Simulation summary

Within hybrid DFT (HSE06), GaCuPd₂ in P4/mmm is found to have a D(E) averaged from about 0.2 eV below to about 0.2 eV above EF of 0.153 states/eV per atom and an average Fermi velocity of 7.314 10⁵ m/s.

ordered Hf₀.₅Zr₀.₅IrCoCd in P4̄m2 (with the lattice vectors of HfZrIr₂Co₂In₂) was studied in DFT (r2SCAN), where its D(E) averaged from about 0.2 eV below to about 0.2 eV above EF equals 0.346 states/eV per atom, its Voigt–Reuss–Hill shear modulus equals 64.24 GPa, its Hill-averaged Young's modulus equals 170.1 GPa, its C11 equals 261.6 GPa, its C12 equals 85.41 GPa and its C13 equals 135.4 GPa.

Within LAK, TaTi2Cr4Mo in Pmmm is found to have a D(E) averaged from about 0.2 eV below to about 0.2 eV above EF of 1.040 states/eV per atom.

CuBaSO in Pmmm (+0.75% uniaxial strain parallel to [001]) was studied in hybrid DFT (HSE06), where its D(E) averaged from about 0.2 eV below to about 0.2 eV above EF equals 0.213 states/eV per atom, its average Fermi velocity equals 6.976 10⁵ m/s, its energy difference ΔE with respect to the unstrained lattice equals 0.160 meV per atom and its uniaxial stress σ (positive in tension) equals 0.358 GPa.

Within DFT (PBEsol), GePbC in Ima2 (at 9 GPa) is found to have a D(E) averaged from about 0.2 eV below to about 0.2 eV above EF of 0.358 states/eV per atom.

Al₂MoTi₃ in P4/mmm was studied in DFT (r2SCAN), where its D(E) averaged from about 0.2 eV below to about 0.2 eV above EF equals 0.613 states/eV per atom.

Within DFT (r2SCAN), NiV in P4/mmm is found to have a D(E) averaged from about 0.2 eV below to about 0.2 eV above EF of 0.864 states/eV per atom and an average Fermi velocity of 3.802 10⁵ m/s.

Within DFT (PBEsol), CoMn₅ in P6̄2m (under +4.5% shear between [0001] and [112̄0]) is found to have a D(E) averaged from about 0.2 eV below to about 0.2 eV above EF of 1.271 states/eV per atom, an energy difference ΔE with respect to the unstrained lattice of 10.17 meV per atom and a stress in shear of 6.873 GPa.

AgPd₂Sb in P4/mmm was studied in DFT-LDA, where its D(E) averaged from about 0.2 eV below to about 0.2 eV above EF equals 0.401 states/eV per atom and its average Fermi velocity equals 6.653 10⁵ m/s.

Within hybrid DFT (HSE06), B2 InRh (+1% biaxial strain parallel to (110), zero out-of-plane strain) is found to have a D(E) averaged from about 0.2 eV below to about 0.2 eV above EF of 0.347 states/eV per atom and an average Fermi velocity of 7.867 10⁵ m/s.

Y2CuZn4Ga3 in P-4m2 was studied in SCAN, where its D(E) averaged from about 0.2 eV below to about 0.2 eV above EF equals 0.307 states/eV per atom.

NiFe₂ in Immm ((010) biaxial strain, ε = +1%) was studied in DFT (PBEsol), where its D(E) averaged from about 0.2 eV below to about 0.2 eV above EF equals 0.817 states/eV per atom, its average Fermi velocity equals 3.126 10⁵ m/s, its spin polarization near the Fermi level equals -55.98 %, its largest atomic spin magnetic moment equals 2.592 μB, its energy difference ΔE with respect to the unstrained lattice equals 0.620 meV per atom and its average in-plane normal stress (+ tensile, − compressive) equals 0.991 GPa.

Within PBEsol+SOC, Ni₃Ge in P6₃/mmc is found to have a D(E) averaged from about 0.2 eV below to about 0.2 eV above EF of 0.653 states/eV per atom.

ReNbS₃Se in P3m1 was studied in r2SCAN+rVV10+SOC, where its D(E) averaged from about 0.2 eV below to about 0.2 eV above EF equals 0.544 states/eV per atom, its largest atomic spin magnetic moment equals 0.802 μB and its magnitude of the largest atomic orbital magnetic moment equals 0.287 μB.

La4IrSeS2 in P2/m was studied in vdW-DF2, where its D(E) averaged from about 0.2 eV below to about 0.2 eV above EF equals 0.804 states/eV per atom.

Within LAK, PtNiW₂ in Pmmm is found to have a D(E) averaged from about 0.2 eV below to about 0.2 eV above EF of 0.666 states/eV per atom and an average Fermi velocity of 3.831 10⁵ m/s.

MnCsF₆ in R3̄m (with the lattice vectors of CsReF₆) was studied in mTASK (remark: doubtful: the average over energy may be far from the value at the Fermi level itself, and can even change the other way), where its D(E) averaged from about 0.2 eV below to about 0.2 eV above EF equals 0.940 states/eV per atom.

Within rMS-RPBEl, AuPd₂Pt in P4/mmm ((001) biaxial strain, ε = +1%) is found to have a D(E) averaged from about 0.2 eV below to about 0.2 eV above EF of 1.423 states/eV per atom, an average Fermi velocity of 2.807 10⁵ m/s and an average in-plane normal stress (+ tensile, − compressive) of 1.222 GPa.

Within DFT (PBEsol), ZnCa in Pnma is found to have a D(E) averaged from about 0.2 eV below to about 0.2 eV above EF of 0.777 states/eV per atom.

Within DFT (PBEsol), Pb₃Sn₂Si₃ in Amm2 ((001) biaxial strain, ε = -1.5%) (remark: doubtful: the k-mesh, or the interpolation on it, may be too coarse) is found to have a D(E) averaged from about 0.2 eV below to about 0.2 eV above EF of 0.152 states/eV per atom.

ScSrS₂ in R3̄m was studied in HSE12s, where its D(E) averaged from about 0.2 eV below to about 0.2 eV above EF equals 0.359 states/eV per atom, its average Fermi velocity equals 6.061 10⁵ m/s, its Voigt–Reuss–Hill shear modulus equals 52.33 GPa, its Hill-averaged Young's modulus equals 128.5 GPa, its C11 equals 139.8 GPa and its C12 equals 38.23 GPa.

Zr4TiN5 in C2/m was studied in DFT (PBEsol), where its D(E) averaged from about 0.2 eV below to about 0.2 eV above EF equals 0.381 states/eV per atom.

Within sX-LDA, A15 Nb3Si in Pm-3n (+2.4% uniaxial strain along [001], other dimensions held) is found to have a D(E) averaged from about 0.2 eV below to about 0.2 eV above EF of 0.983 states/eV per atom.

SnPt₂Y in P6₃/mmc (-1.5% uniaxial strain parallel to [11̄00]) was studied in DFT-LDA, where its D(E) averaged from about 0.2 eV below to about 0.2 eV above EF equals 0.441 states/eV per atom.

NiMn₄ in I4/m was studied in DFT (PBEsol) (remark: doubtful), where its D(E) averaged from about 0.2 eV below to about 0.2 eV above EF equals 1.450 states/eV per atom.

NiLa in Cmcm was studied in DFT (PBEsol), where its D(E) averaged from about 0.2 eV below to about 0.2 eV above EF equals 0.831 states/eV per atom and its average Fermi velocity equals 3.951 10⁵ m/s.

Within WC, AlIr₂Ca₂ in Immm is found to have a D(E) averaged from about 0.2 eV below to about 0.2 eV above EF of 0.450 states/eV per atom.

Sn₄AgMgBa₄ in Cm (under +6.75% shear between [100] and [010]) was studied in DFT (r2SCAN), where its D(E) averaged from about 0.2 eV below to about 0.2 eV above EF equals 0.403 states/eV per atom, its energy difference ΔE with respect to the unstrained lattice equals 10.39 meV per atom and its stress in shear equals 1.403 GPa.

Within DFT (r2SCAN), CaAuAg3 in I4mm (on the lattice of CaAuCd3) is found to have a D(E) averaged from about 0.2 eV below to about 0.2 eV above EF of 0.394 states/eV per atom, a Voigt–Reuss–Hill shear modulus of 12.97 GPa, a Hill-averaged Young's modulus of 34.83 GPa, a C11 of 46.47 GPa, a C12 of 26.45 GPa and a C13 of 31.69 GPa.

Within rSCAN, Pt7Cu in Fm-3m (at 5 GPa) is found to have a D(E) averaged from about 0.2 eV below to about 0.2 eV above EF of 1.153 states/eV per atom.

BaAu2AlGa in Pmm2 (+1.2% shear strain between [010] and [001]) was studied in vdW-DF2, where its D(E) averaged from about 0.2 eV below to about 0.2 eV above EF equals 0.601 states/eV per atom.

AlFeRu₂ in Fm3̄m ((110) biaxial strain, ε = +0.8%) was studied in DFT-LDA (remark: not the ground state), where its D(E) averaged from about 0.2 eV below to about 0.2 eV above EF equals 0.777 states/eV per atom, its average Fermi velocity equals 3.028 10⁵ m/s, its spin polarization near the Fermi level equals 42.73 %, its largest atomic spin magnetic moment equals 2.505 μB, its E_MCA (positive: easy axis, negative: easy plane) equals 0.007 meV per atom and its magnetocrystalline anisotropy energy density (positive for an easy axis) equals 0.089 MJ/m³.